DFT results

* Sc-doped polar orthorhombic Hf0.5Zr0.5O2 (Pca2₁) with Sc on 6.25% of cation sites and charge-compensating vacancies on 1.56% of O sites, (111) film, +2% biaxial strain, one Hf15Zr15Sc2O63 SQS: r²SCAN+rVV10 effective coordination number of Sc 6.0, mean bond length of Sc 2.142 Å, effective coordination number of Hf 6.6, mean bond length of Hf 2.139 Å, effective coordination number of Zr 6.5, mean bond length of Zr 2.149 Å